DFT results

* Co4Cu [#87], (110) facet, 11.7 Å film: r²SCAN surface energy 2.73 J/m2
* BaMnCoP2 [#119], (100) facet, 7.6 Å film: PET-OMat-S (machine-learned potential) surface energy 1.11 J/m2
* GaSn2Sb [I-42d], (110) surface, 6.7 Å film: MS-B86bl (remark: doubtful: it includes the strain energy of another functional's geometry) surface energy 0.49 J/m2
* LaYCu2 [#225], (110) facet, 9.9 Å film: PET-OMat-S (machine-learned potential) surface energy 0.70 J/m2